First-principles data

Within HISS, O-vacancy defect in an a-In-Ga-O film composition of In:Ga = 1:2 (atomic) (EF at the CBM, referenced to ½O2) (remark: a learned potential made the glass; not checked against measurements) is found to have a standard deviation over samples of the lowest formation energy plus long-range migration barrier (charge +2) of 0.24 eV. an O vacancy in amorphous In-Ga-Zn oxide (In:Ga:Zn = 5:1:3) (Fermi level at the conduction band minimum, against ½O2) was studied in HISS (remark: a learned potential made the glass; not checked against measurements), where its standard deviation over samples of the lowest formation energy plus long-range migration barrier (charge +2) equals 0.29 eV.